LAK + a wind-force scattering model gives a single Si self-diffusion hop by the vacancy mechanism in TaSi2 [P6_222] (jump vector (0.32, -0.37, 0) in fractional coordinates, jump length 2.83 Å) (remark: the same calculation in r2SCAN missed its lab check; the calculated sign isn't robust; its sign is often wrong in transition metals) a wind effective charge–resistivity product K for current along the hop direction (negative if the atom is pushed with the electrons) of -22 μΩ-cm. RPBE predicts that the platinum–vacancy pair moving on the niobium sublattice in Nb (path: the lowest for long-range travel) (remark: an unconfirmed saddle; the same calculation in PBEsol missed its lab check) has a migration volume (positive if pressure raises the barrier) of 1.4 Å^3, a dE_m/dε for in-plane biaxial strain, (110) plane (ε > 0 in tension, min. over orientations) of -51 meV/%, a biaxial strain sensitivity of the activation energy for migration, (110) plane, tension positive, signed maximum over orientations of 36 meV/% and a strain derivative of the migration barrier for uniaxial stress along [100] (tensile strain positive) of -4 meV/%. rev-vdW-DF2 gives an ordered monolayer of the carboxylic acid C13H26O2 (R-COOH → RCOO* + ½ H2, R = dodecyl) on bare Co(0001) (3.81 molecules per nm², 1 per cell) (remark: this kind of calculation missed its lab check) a ML thickness (top atom of uncoated substrate to top atom of film, leaving out H) of 13.4 Å. LDA + Kubo-Greenwood on PBEsol geometries gives randomly placed interstitial O atoms in Ru2Al3 [I4/mmm] (12.0 per 100 lattice sites, atoms at rest, averaged over directions) (remark: not checked against measurements; a cell changed shape, which a film might not allow) a residual electrical resistivity of 67.1 μΩ-cm and a ratio of residual resistivity ρ0 to defect content of 5.6 μΩ cm per % of sites. r2SCAN+rVV10 gives one H2 molecule on free-standing pristine graphene (at its physisorption site) a magnetic moment from the integrated net spin density of 0.00 μ_B. PBEsol gives m-Hf0.5Zr0.5O2 (space group P21/c) with substitutional Y at 3.12% and Ga at 3.12% of cation sites plus charge-compensating vacancies at 1.56% of O sites (σ = 0, single SQS configuration, Hf15Zr15YGaO63) (remark: not checked against measurements) a shortest lattice parameter of the pseudocubic cell of 5.121 Å, an intermediate pseudo-cubic cell parameter of 5.188 Å and a length of the longest pseudocubic cell edge of 5.291 Å. scalar-relativistic r2SCAN predicts that an isolated pair of neutral Li and Co atoms (lowest electronic state found, spin-unrestricted) has a net number of unpaired spins at a separation of 0.7 Å of 0.00, a net number of unpaired spins at a separation of 0.8 Å of 0.00, a net number of unpaired spins at a separation of 0.9 Å of 0.00, a net number of unpaired spins at a separation of 1 Å of 2, a net number of unpaired spins at a separation of 1.1 Å of 2 and a net number of unpaired spins at a separation of 1.2 Å of 2. rev-vdW-DF2//r2SCAN+rVV10 predicts that the reaction O-H* + MoOCl4 → O-MoOCl3* + HCl on non-crystalline Al2O3 with 7.2 surface OH groups per square nanometer (surface cell area 1.11 nm²) (remark: not checked against measurements; one patch of a glass that a learned potential made; other bonds change too; the slab has a lower form) has a reaction energy before product desorption, relative to the separated reactants of -1.41 eV, a net reaction energy with reactants and products at infinite separation of -0.96 eV and a by-product desorption energy of 0.45 eV. rev-vdW-DF2//r2SCAN+rVV10 gives the reaction Si-H* + MoO2Cl2 → Si-(MoO2Cl2·H)* on H-terminated 4H-SiC(0001) (one H per surface Si atom) (surface cell area 0.98 nm²) (remark: not checked against measurements; on the hexagonally stacked one of this polytype's two terraces) a reaction energy before product desorption, relative to the separated reactants of -0.61 eV. PBEsol + Boltzmann transport gives CsCl-type RuAl(110) with a flat, clean surface (101 Å² surface cell) (remark: the same calculation in r2SCAN missed its lab check on pure metals) a diffusivity of surface scattering, 1 - p (0 if perfectly specular) of 0.419, a surface-scattering contribution to the resistivity–thickness product per surface, thick-film limit, averaged over current directions of 4.56 μΩ cm nm, a Δρ·d per surface, thick-film limit, I ∥ [001] of 0.54 μΩ cm nm, a Δρ·d per surface, thick-film limit, I ∥ [1-10] of 8.59 μΩ cm nm, a surface diffuseness 1 − p of the unrelaxed structure (0 = fully specular) of 0.421 and a thickness-normalised excess resistivity Δρ·d for one surface of a thick film, 100% diffuse scattering of 10.87 μΩ cm nm. PBEsol on rescaled r2SCAN geometries predicts that a freestanding NW (wire axis ∥ [001], D = 1.02 nm) of MoSi2 [I4/mmm] (48 atoms per unit cell, composition Mo16Si32) has a DOS at EF of 0.376 states/(eV atom). LAK on r2SCAN geometries predicts that an O atom (bonded to 1 In, 1 Ga and 1 Zn; to 1 In, 1 Ga and 2 Zn without the defect; 2.80 Å from the defect) at interstitial H (charge -1; as H on metal; nearest metals Zn at 1.6 Å, In at 1.9 Å, Ga at 2.8 Å, In at 2.9 Å and In at 2.9 Å) in amorphous indium gallium zinc oxide with an atomic ratio of In:Ga:Zn = 1:2:1 (remark: such values missed their lab check; a learned potential made the glass; usually not the lowest form at this charge) has an oxygen-17 quadrupolar coupling C_Q of 2.91 MHz. r²SCAN predicts that tetragonal (P42/nmc) ZrO2 with Sr on 3.12% of the cation sites and W on 3.12% of the cation sites (stress-free, one quasi-random Zr30SrWO64 cell) (remark: not checked against measurements) has a shortest lattice parameter of the pseudocubic cell of 5.107 Å, an intermediate pseudo-cubic cell parameter of 5.114 Å and a length of the longest pseudocubic cell edge of 5.265 Å. rev-vdW-DF2 with HSE06 band edges gives Hf on Zn's site in ZnInGaO4 [R3m] (with the pure elements as reservoirs) (remark: not checked against measurements) an energy of defect formation with the Fermi level at the gap centre of -6.35 eV and a favoured charge state with the Fermi energy at the middle of the band gap of 2 e. transition-state theory on rev-vdW-DF2//r2SCAN+rVV10 predicts that the reaction [C5H4N]* + Hf(MeCp)2Me(OMe) → Me* + [C5H4N]Hf(MeCp)2(OMe)* (Hf(MeCp)2Me(OMe) = methoxo(methyl)bis(methylcyclopentadienyl)hafnium) at a full inhibitor layer of pyridine (bound by pyridine → C5H4N* + ½ H2; 4.7 per nm²), less one molecule per cell, on bare (110) face of tungsten (A = 1.48 nm², P = 10 Pa) (remark: not checked against measurements; from a constrained structure, not a true saddle; the product can fall back, so it assumes a further step that takes 1 s; the top may be a constrained point on the way into the layer; with estimated vibrations) has a log10 of the net turnover frequency in s⁻¹ at 150 °C, neglecting competing reactions of -14.1, a log10 of the net turnover frequency in s⁻¹ at 250 °C, neglecting competing reactions of -14.7 and a log10 of the net turnover frequency in s⁻¹ at 350 °C, neglecting competing reactions of -15.1. r2SCAN-D4//ωB97X-D3(BJ) predicts that the gas-phase ion-pair formation e⁻ + Hf(NEtMe)3 → Hf(NEtMe)2⁺ (rearranged) + NEtMe⁻ + e⁻ (remark: not checked against measurements) has a thermodynamic threshold energy at 0 K of 8.39 eV.